Computed values

Sb4 Se3 (R-3m) (under 3 GPa pressure) was studied in HSE06+D3(BJ), where its volume equals 25.1 Å³/atom. Rb2NaInF6 (Fm-3m) was studied in HSE, where its lowest optical phonon at the zone centre (negative if imaginary) equals 27.77 cm⁻¹. Cu4Zn2Si2Se5S3 (P1) (+4.5% shear strain between [001] and [100]) was studied in r²SCAN (remark: without LO-TO splitting), where its top optical phonon equals 478 cm-1. Within r2SCAN+rVV10, Ge1 S3 Se3 Zr2 (P3m1) ((10-10) in-plane biaxial strain of +0.75%) is found to have a lowest optical phonon at the zone centre (negative if imaginary) of 20.93 cm⁻¹.